DFT results

Q: What does r2SCAN meta-GGA give for HoGa (Cmcm)?
A: The bulk modulus B_0 is 75 GPa.

Q: What does r2SCAN meta-GGA give for Zn2InTaN4 (Pmn2_1, No. 31)?
A: The bulk modulus B_0 is 157 GPa.

Task: estimate the r2SCAN meta-GGA result for Zr2Pd3Cu (P4mm, No. 99).
Answer: bulk modulus B_0 158 GPa

Task: estimate the r2SCAN meta-GGA result for Y2Ir3PdGe4 (P-4m2, No. 115).
Answer: bulk modulus B_0 161 GPa

Task: estimate the r2SCAN+rVV10 result for Ba2VSe5 (Cm).
Answer: bulk modulus B_0 35 GPa

Q: What does r2SCAN meta-GGA give for MnPt12Zn3 (P4/mmm, No. 123)?
A: The bulk modulus B_0 is 233 GPa.

Task: estimate the r2SCAN meta-GGA result for Ti2TaMo3 (Cmmm, No. 65).
Answer: bulk modulus B_0 197 GPa

Q: What does r2SCAN meta-GGA give for CaFe2O4-type BaEr2O4?
A: The bulk modulus B_0 is 133 GPa.